DFT results

We ran r2SCAN on HfNi3Zn4 (space group No. 139) and found that its electronic DOS in a window of about ±0.2 eV centered on the Fermi energy is 0.398 states/eV per atom.
We ran r2SCAN on Sc2PbHfO6 (space group R3) (on the lattice of Sc2PbTiO6) and found that its static relative permittivity is 22.
When TaAgPtNi (space group I-4m2) is calculated with LDA (remark: doubtful: it includes the strain energy of another functional's geometry), the E_form is -0.2 eV atom⁻¹.
We ran r2SCAN on BaScLiSSe2 (space group Cmcm) (+2% biaxial strain in the (100) plane) and found that its unit-cell edge length a is 4.047 Å, its b lattice parameter is 14.04 Å, its lattice parameter c is 10.22 Å, its ρ is 4.337 g/cm³, its average nearest-neighbor distance is 2.596 Å and its smallest first-neighbour distance of sulfur is 2.363 Å.
When Zr6CSb (space group R-3) is calculated with PBEsol, the compression modulus is 111 GPa.
When Si4Ta4TiZr3 (space group No. 107) is calculated with r2SCAN-L, the cell volume per atom is 18 A^3/atom.
When GaLi2ScTe4 (space group No. 82) is calculated with optB88-vdW, the theoretical min. direct gap is 1.585 eV.
When BN4PSi (space group No. 146) is calculated with PBEsol+D3(BJ), the direction-averaged hole mass mh (harmonic mean) is 1.138 m_0.